compound & symmetry & case & functional & remark & shortest Ru–Ru distance [Å] & minimum Ru–Al nearest-neighbor distance [Å] & shortest Al–Al distance [Å] \\
\hline
Ru₂Al₃ & I4/mmm & disorder due to antisite defects, S = 0.00, where S = 1 is full order and S = 0 a random alloy, magnetic moments started ferromagnetic & PBEsol & the lattice partly rebuilt itself on relaxing; a cell changed shape, which a film might not allow; relaxed without spin & 2.52 & 2.35 & 2.44 \\